DFT results

Formula  Symmetry  System  Theory  Remark  Result
MgCd2O3 (magnesium cadmium oxide)  P-3m1, no. 164  (0001) plane strained biaxially by +1%  MACE-MPA-0 (machine-learned potential)  -  lowest zone-center optical phonon frequency (negative if imaginary) 87.58 1/cm
NaMnH3 (sodium manganese hydride)  Pm-3m, no. 221  (111) plane strained biaxially by -1.5%  MS2  not the ground state  magnetic moment per atom 0.00 μ_B/atom
Mg2SnGeN4  Pc, no. 7  under biaxial strain of +2% in the (001) plane, other dimensions fixed  mBJ  -  electron effective mass m* 0.29 mₑ
intermetallic WRu  P4/mmm, no. 123  -  PBEsol  -  volume 14.5 Å³ per atom
GaTe (gallium telluride)  -  sheet, uniaxial strain of +4% in the sheet plane, transverse to the shortest primitive vector, no Poisson relaxation  PBEsol  -  hole effective mass mh* harmonically averaged over directions 0.351 mₑ; strain energy 7.028 meV/atom; in-plane uniaxial stress (+ tensile, − compressive) 1.506 N/m
SiCO4  Cmmm, no. 65  P = 2 GPa  PBE+D3(BJ)  -  maximum first-shell bond length around silicon 1.670 Å; ΔV/V0 -2.783 %
ordered Hf0.25Zr0.75O2  Pmm2, no. 25  (001) plane strained biaxially by -1%  PBEsol  -  calculated smallest direct gap 4.259 eV
Hf2Pb3C3Sn2  R3m, no. 160  P = 4 GPa  LDA  -  volume 19.6 Å³ per atom